Computed values

Crystal; Symmetry; Case; Functional; Remark; Result
Au; Fm-3m; twin lamella with a thickness of 3d (d = interplanar spacing) on (111), both faces together; r2SCAN; not checked against measurements; "planar fault energy 30.9 mJ/m²; unrelaxed fault energy 34.5 mJ/m²"
Ti; P63/mmc; four-layer ABC-stacked (cubic) inclusion on (0001), both faces together; PBEsol on r2SCAN geometries; not checked against measurements; planar fault energy 572 mJ/m²
(111) planar fault of intrinsic type in a random face-centered cubic Al0.917Ag0.083 alloy; -; without segregation; PBEsol on r2SCAN geometries; the same calculation in r2SCAN missed its lab check; areal fault energy 155 mJ/m²
Al3Sc; Pm-3m; anti-phase boundary on the (001) plane, with a shift of 1/2[110]; r2SCAN; this method missed its lab check; planar fault energy 372 mJ/m²
CdTe; F-43m; anti-phase boundary on the (110) plane, after sliding sideways from the ideal structure, with 2×10²⁰ free electrons per cm³; r2SCAN; not checked against measurements; planar fault energy 947 mJ/m²
Al; Fm-3m; (111) coherent twin boundary, under 3% compressive strain along the plane's normal, counting the work against that constant stress; r2SCAN; not checked against measurements; planar fault energy 75.4 mJ/m²
Zr; P63/mmc; growth-type intrinsic stacking fault (I1) on (0001), under 3% compressive strain along the plane's normal, counting the work against that constant stress; LDA on r2SCAN geometries; not checked against measurements; planar fault energy 153 mJ/m²
ZnSe; F-43m; (111) intrinsic stacking fault, with 10×10²⁰ free holes per cm³; LDA on r2SCAN geometries; not checked against measurements; planar fault energy 23.8 mJ/m²